Computed values

the aqueous oxidation of the Ge-S bond of GeH2(OH)-SGeH3 (a cluster model of GeS2) by H2O2, 3 further explicit waters, etchant at 1 mol/L, multistep oxidation by ωB97M-V/SMD//B3LYP-D4 (remark: this method missed its lab check; no saddle was found, so a constrained structure stands in for it) -> relative electronic energy of TS3 (Ge–O bond forming, separated reactants = 0) -139.6 kJ/mol
the aqueous cleavage of the Si-N bond of Si(NH2)2F-NH2 (a cluster model of silicon nitride) by water (helped by H3PO4), 3 further explicit waters, etchant at 1 mol/L, associative path by ωB97M-V/SMD//B3LYP-D4 (remark: this method missed its lab check) -> ΔE_elec of the third TS (2 H transfers) relative to the isolated reactants -115.4 kJ/mol, electronic energy change from the separate reactants to the fourth intermediate (adduct) -132.3 kJ/mol, electronic energy of the fourth transition state relative to the separated reactants (Si-O forms and H transfer) -116.8 kJ/mol, fifth-intermediate (adduct) electronic energy referenced to the reactants at infinite separation -207.1 kJ/mol, ΔE_elec(separated reactants → TS5, Si–N bond breaking) -148.5 kJ/mol, relative electronic energy of the product complex (separated reactants set to zero) -190.5 kJ/mol
cleavage of the Sc–N bond by H3PO4 in water for the Sc(OH)2(H2O)-NHSc(OH)2(H2O) cluster model of ScN, 3 additional explicit water molecules, 1 M etchant, pathway in which the metal first binds the incoming group by ωB97M-V/SMD//B3LYP-D4 (remark: this method missed its lab check; no saddle was found, so a constrained structure stands in for it; includes the metal's uptake of water; the metal may hold too few waters; forms with a further bridge, which can be much lower, were left out) -> ΔE(TS3, Sc–N cleavage) relative to isolated reactants -173.3 kJ/mol
reaction in water of the HF2⁻ anion with the silicon nitride model compound SiF3-NHSiH3 to break the Si–N bond, no further explicit waters, etchant at 1 mol/L, associative path by ωB97M-V/SMD//B3LYP-D4 (remark: this method missed its lab check; no saddle was found, so a constrained structure stands in for it; with so few waters the separated reactants lie too high, so the etchant seems too reactive) -> ΔE(TS3, Si–N cleavage) relative to isolated reactants -115.6 kJ/mol
oxidation of the In–P bond in the InP cluster model InCl2(H2O)-PH2 by H2O2 in aqueous solution, 3 extra explicit H2O, [etchant] = 1 M, multistep oxidation pathway by ωB97M-V/SMD//B3LYP-D4 (remark: this method missed its lab check; probably too high, as this functional overestimates saddles with a long O-O bond; includes the metal's uptake of water; the metal may hold too few waters) -> electronic energy of the third transition state relative to the separated reactants (P-O forms, In-P breaks and O-O breaks) 50.5 kJ/mol
Si-O bond cleavage in Si(OH)F2-OH by H3PO4 in aqueous solution, 3 additional explicit H₂O, etchant at 1 mol L⁻¹, associative reaction path by ωB97M-V/SMD//B3LYP-D4 (remark: this method missed its lab check) -> ΔE(TS3, Si–O cleavage) relative to isolated reactants -30.4 kJ/mol, relative electronic energy of the product complex (separated reactants set to zero) -43.8 kJ/mol
aqueous cleavage of the Si-N bond of SiH3-NHSiH3 (a cluster model of hydrogen-rich nitride or polysilazane) by F⁻, 3 additional explicit H₂O, etchant at 1 mol L⁻¹, associative reaction path by ωB97M-V/SMD//B3LYP-D4 (remark: this method missed its lab check; no saddle was found, so a constrained structure stands in for it) -> ΔE(TS3, Si–N cleavage) relative to isolated reactants 29.2 kJ/mol
aqueous reaction of the HF2⁻ ion with Zr(OH)3-NHZr(OH)3 (a model cluster for the oxidised surface of zirconium nitride) that breaks the Zr–N bond, 3 additional explicit water molecules, 1 M etchant, pathway in which the metal first binds the incoming group by ωB97M-V/SMD//B3LYP-D4 (remark: this method missed its lab check; no saddle was found, so a constrained structure stands in for it; includes the metal's uptake of water; the metal may hold too few waters; forms with a further bridge, which can be much lower, were left out) -> ΔE(TS3, Zr–N cleavage) relative to isolated reactants -217.2 kJ/mol
splitting of the silicon model compound SiH2(OH)-SiF3 at the Si-Si bond by the F⁻ anion in water, 3 additional explicit H₂O, etchant at 1 mol L⁻¹, associative reaction path by ωB97M-V/SMD//B3LYP-D4 (remark: this method missed its lab check; no saddle was found, so a constrained structure stands in for it) -> relative electronic energy of TS3 (Si–O bond forming, separated reactants = 0) -80.8 kJ/mol
cleavage of the Si–O bond by HF in water for the Si(OH)2F-OSiH3 cluster model of SiO2, no further explicit waters, etchant at 1 mol/L, associative path by ωB97M-V/SMD//B3LYP-D4 (remark: this method missed its lab check; the vibrations don't confirm a saddle) -> ΔE(TS3, Si–O cleavage) relative to isolated reactants -22.5 kJ/mol
Si-N bond scission by aqueous H3PO4 in Si(OH)F2-NHSiH3 (a model cluster for Si3N4), 3 additional explicit H₂O, etchant at 1 mol L⁻¹, associative reaction path by ωB97M-V/SMD//B3LYP-D4 (remark: this method missed its lab check; no saddle was found, so a constrained structure stands in for it) -> ΔE(TS3, Si–N cleavage) relative to isolated reactants -48.3 kJ/mol
the aqueous cleavage of the Ti-N bond of Ti(OH)3-NHTi(OH)3 (a cluster model of the oxidised surface of a nitride of Ti) by NH2OH (by its O), 3 further explicit waters, etchant at 1 mol/L, a path on which the metal first binds the new group by ωB97M-V/SMD//B3LYP-D4 (remark: this method missed its lab check; no saddle was found, so a constrained structure stands in for it; includes the metal's uptake of water; the metal may hold too few waters; forms with a further bridge, which can be much lower, were left out) -> ΔE(TS3, Ti–N cleavage) relative to isolated reactants -80.8 kJ/mol
aqueous oxidation of the Si-H bond of Si(SiH3)(NH2)(OH)-H (a cluster model of silicon with nitrogen) by H2O2, 3 extra explicit H2O, [etchant] = 1 M, multistep oxidation pathway by ωB97M-V/SMD//B3LYP-D4 (remark: this method missed its lab check; probably too high, as this functional overestimates saddles with a long O-O bond) -> electronic energy of the third transition state relative to the separated reactants (H-O forms, Si-H breaks, O-O breaks and 2 H transfers) 16.8 kJ/mol
Si–Sn bond oxidation in SiF3-SnH3 (SiGeSn model cluster) by aqueous HO2⁻, 3 extra explicit H2O, [etchant] = 1 M, multistep oxidation pathway by ωB97M-V/SMD//B3LYP-D4 (remark: this method missed its lab check; no saddle was found, so a constrained structure stands in for it) -> relative electronic energy of TS3 (Si–O bond forming, separated reactants = 0) -103.4 kJ/mol
the aqueous oxidation of the Ga-As bond of GaCl2(H2O)-AsH2 (a cluster model of GaAs) by Br2, 3 further explicit waters, etchant at 1 mol/L, multistep oxidation by ωB97M-V/SMD//B3LYP-D4 (remark: this method missed its lab check; no saddle was found, so a constrained structure stands in for it; includes the metal's uptake of water; the metal may hold too few waters) -> electronic energy of the third transition state relative to the separated reactants (As-Br forms and H transfer) -157.9 kJ/mol
aqueous cleavage of the Ti-N bond of Ti(OH)3-NHTi(OH)3 (a cluster model of the oxidised surface of a nitride of Ti) by oxalic acid, 3 additional explicit water molecules, 1 M etchant, pathway in which the metal first binds the incoming group by ωB97M-V/SMD//B3LYP-D4 (remark: this method missed its lab check; no saddle was found, so a constrained structure stands in for it; includes the metal's uptake of water; the metal may hold too few waters; forms with a further bridge, which can be much lower, were left out) -> ΔE(TS3, Ti–N cleavage) relative to isolated reactants -73.0 kJ/mol
the aqueous cleavage of the Si-N bond of Si(NH2)3-NH2 (a cluster model of silicon nitride) by HO2⁻ (keeping its O-O bond), 3 further explicit waters, etchant at 1 mol/L, associative path by ωB97M-V/SMD//B3LYP-D4 (remark: this method missed its lab check) -> ΔE(TS3, Si–N cleavage) relative to isolated reactants -40.5 kJ/mol, relative electronic energy of the product complex (separated reactants set to zero) -94.2 kJ/mol